{"formula": "B20 RhSi", "sg": "P213", "case": "(001) surface, 7.1 Å film", "xc": "GGA-PBEsol", "remark": "doubtful: it includes the strain energy of another functional's geometry", "surface energy per unit area [J m-2]": 1.59}
{"formula": "orthorhombic Ta3N5", "case": "(001) face, 10.2-Å-thick slab", "xc": "DFT-LDA", "remark": "doubtful: it includes the strain energy of another functional's geometry", "surface energy per unit area [J m-2]": 2.17}
{"formula": "orthorhombic MgSiN2", "case": "(100) face, 10.6-Å-thick slab", "xc": "PET-OMat-S+D3(BJ) (machine-learned potential)", "surface energy per unit area [J m-2]": 2.33}
{"formula": "MgZnO2", "sg": "P-6m2, #187", "case": "(11-20) face, 8.8-Å-thick slab", "xc": "revPBE+D3(BJ)", "remark": "doubtful: it includes the strain energy of another functional's geometry", "surface energy per unit area [J m-2]": 1.51}
{"formula": "TiTaSi4", "sg": "Amm2", "case": "(010) surface, 7.1 Å film", "xc": "GGA-PBE", "remark": "doubtful: it includes the strain energy of another functional's geometry", "surface energy per unit area [J m-2]": 1.73}
{"formula": "WPt", "sg": "Pmma, #51", "case": "(001) face, 5.0-Å-thick slab", "xc": "SevenNet-l3i5 (machine-learned potential)", "surface energy per unit area [J m-2]": 1.50}
{"formula": "CaZrS3", "sg": "Pnma, #62", "case": "(010) face, 7.4-Å-thick slab", "xc": "GGA-PBEsol", "surface energy per unit area [J m-2]": 0.70}
{"formula": "Zr2Ag", "sg": "I4/mmm, #139", "case": "(001) face, 11.9-Å-thick slab", "xc": "GGA-PBEsol", "surface energy per unit area [J m-2]": 2.46}
{"formula": "InLiO", "sg": "P4/mmm, #123", "case": "(110) face, 8.3-Å-thick slab", "xc": "MACE-MPA-0 (machine-learned potential)", "surface energy per unit area [J m-2]": 0.57}
{"formula": "Ta2TiC3", "sg": "Immm, #71", "case": "(001) face, 4.7-Å-thick slab", "xc": "GGA-PBEsol", "remark": "doubtful: it includes the strain energy of another functional's geometry", "surface energy per unit area [J m-2]": 4.34}
{"formula": "4H-Ag", "case": "(0001) face, 11.7-Å-thick slab", "measured": "Ag (Fm-3m): mean surface energy 1.14 J/m² (crystal-vapour)", "xc": "r²SCAN", "surface energy per unit area [J m-2]": 0.92}
{"formula": "TiSi", "sg": "Cmmm, #65", "case": "(100) face, 5.5-Å-thick slab", "xc": "DFT-LDA", "remark": "doubtful: it includes the strain energy of another functional's geometry", "surface energy per unit area [J m-2]": 2.04}